Calculated properties

[r²SCAN] LaMg4Ga3 (space group No. 123): ħω_p = 4.4 eV, root mean square electron velocity on the Fermi surface = 0.73 ×10⁶ m/s, spin-summed Fermi-level DOS = 0.32 per eV per atom, total e–ph coupling constant = 0.26, transport electron-phonon coupling constant = 0.25, median phonon energy weighted by α_tr²F(ω)/ω = 13 meV
[r²SCAN] La3SnO (space group No. 221): ħω_p = 4.7 eV, root mean square electron velocity on the Fermi surface = 0.50 ×10⁶ m/s, spin-summed Fermi-level DOS = 0.89 per eV per atom, total e–ph coupling constant = 0.77, transport electron-phonon coupling constant = 0.82, median phonon energy weighted by α_tr²F(ω)/ω = 11 meV
[r²SCAN] Sc3TlB (space group No. 221): ħω_p = 2.9 eV, root mean square electron velocity on the Fermi surface = 0.29 ×10⁶ m/s, logarithmic average phonon frequency ω_log = 19 meV, coupling-weighted RMS phonon energy = 31 meV, electron-phonon coupling constant λ times mean square phonon energy = 560 meV², median phonon energy weighted by α²F(ω)/ω = 19 meV
[r²SCAN] YCuSb2 (space group P4/nmm): Drude plasma frequency in the a direction = 6.0 eV, Drude plasma energy ħω_p in the c direction = 2.2 eV